DFT results

Crystal, Symmetry, System, Method, Result, experiment
wurtzite BN, -, +1.5% uniaxial deformation along [0001], PBEsol+D3(BJ), lowest zone-center optical phonon frequency (negative if imaginary) 467.6 cm⁻¹; one-third of the trace of the high-frequency dielectric tensor 4.658, "unstrained BN (cubic): electronic permittivity = 4.5 (polycrystal, 298 K, hot-pressed compact of crystallites, infrared reflectivity oscillator analysis)"
ZrMoN2, P-3m1, -, PBEsol, lowest zone-center optical phonon frequency (negative if imaginary) 178.3 cm⁻¹, -
Bi1 K1 Na1 Nb1 O6, Pmmm, -, SevenNet-l3i5 (machine-learned potential), lowest zone-center optical phonon frequency (negative if imaginary) -218.9 cm⁻¹, -
hcp Ag, P63/mmc, -, PBE+D3(BJ), lowest zone-center optical phonon frequency (negative if imaginary) 74.69 cm⁻¹, -
Al3 Co1, P4/mmm, (001) plane strained biaxially by +0.8%, r2SCAN, lowest zone-center optical phonon frequency (negative if imaginary) 120.0 cm⁻¹, -
InSe, I4/mcm, -, LDA, lowest zone-center optical phonon frequency (negative if imaginary) -45.53 cm⁻¹, -
TaSi7C8, P3m1, -, PET-OMat-S (machine-learned potential), lowest zone-center optical phonon frequency (negative if imaginary) 55.36 cm⁻¹, -
As2 Cd1 Sr1 Zn1, P3m1, (0001) plane strained biaxially by +3%, SevenNet-l3i5 (machine-learned potential), lowest zone-center optical phonon frequency (negative if imaginary) 58.71 cm⁻¹, -
Ba2 O6 Sn1 Ti1, P4/mmm, -, PBEsol, lowest zone-center optical phonon frequency (negative if imaginary) -249.9 cm⁻¹; one-third of the trace of the high-frequency dielectric tensor 5.515, -
Cd2 Cu1 Ga1 S4, I-42m, (100) plane strained biaxially by -2.4%, PBE, lowest zone-center optical phonon frequency (negative if imaginary) 60.28 cm⁻¹, -
Mg1 O2 Pb1, -, free-standing 2D crystal, PBE, lowest zone-center optical phonon frequency (negative if imaginary) 176.2 cm⁻¹, -
Cs2 F3 Rb1, I4/mmm, (110) plane strained biaxially by +2.4%, PBE, lowest zone-center optical phonon frequency (negative if imaginary) 35.68 cm⁻¹; one-third of the trace of the high-frequency dielectric tensor 2.186, -
rutile TiO2, P42/mnm, +3% biaxial strain in the (110) plane, LDA, lowest zone-center optical phonon frequency (negative if imaginary) -213.6 cm⁻¹; one-third of the trace of the high-frequency dielectric tensor 8.261; directionally averaged long-wavelength refractive index 2.874, "unstrained TiO2 (rutile, P42/mnm): electronic permittivity = 7, refractive index = 2.76 (average)"
Cu1 Na1 Se1, P4/nmm, -, WC, lowest zone-center optical phonon frequency (negative if imaginary) 45.07 cm⁻¹, -
Fe2 O6 Pb1 Zr1, R3, -, CHGNet 0.3.0 (machine-learned potential), lowest zone-center optical phonon frequency (negative if imaginary) 67.82 cm⁻¹, -
Na1 O4 V1 Y1, I4mm, -, PET-OMat-S (machine-learned potential), lowest zone-center optical phonon frequency (negative if imaginary) -82.76 cm⁻¹, -